Simulation summary

Compound & Space group & System & Method & ¹⁷O A$_{iso}$ [MHz] & ¹⁷O anisotropic hfi parameter (A∥ − a)/2 [MHz] & Quadrupolar coupling constant χ of oxygen-17 [MHz] & Voronoi spin population of the atom [electrons] \\
\hline
monoclinic HfO$_2$ & - & C$_{\mathrm{O}}$–La$_{\mathrm{Hf}}$ pair, charge 0, spin 1/2, on the O site with 4 Hf at a mean 2.20 Å, about C1 symmetry, nucleus: O with 4 Hf at 2.12 to 2.35 Å, 2.6 Å from the atom with the most spin & PBEsol on HSE06 geometries & -10.5 & -4.79 & -1.32 & 0.031 \\
α-Al$_2$O$_3$ & - & C$_{\mathrm{O}}$–Cl$_{\mathrm{O}}$ pair, charge 0, spin 1/2, about C1 symmetry, nucleus: O with 4 Al at 1.86 to 1.96 Å, 2.69 Å from the atom with the most spin & DD-PBE0 on HSE06 geometries & -32.7 & -5.59 & 2.26 & 0.039 \\
baddeleyite (ZrO$_2$) & - & Mo$_{\mathrm{Zr}}$ defect, charge 0, spin 1, about C1 symmetry, nucleus: O with 3 Zr at 2.17 to 2.27 Å, 1 Mo at 2.20 Å and 1 O at 2.50 Å, 2.2 Å from the atom with the most spin & PBEsol on HSE06 geometries & 1.12 & 1.84 & -1.86 & 0.027 \\
alpha-quartz SiO2 & P3221 & Ga on Si's site next to Sn on Si's site, charge 0, spin 1/2, about C1 symmetry, nucleus: O with 1 Si at 1.59 Å and 1 Ga at 1.75 Å, 2.78 Å from the atom with the most spin & DD-PBE0 on HSE06 geometries & -0.56 & -2.61 & -5.44 & 0.011 \\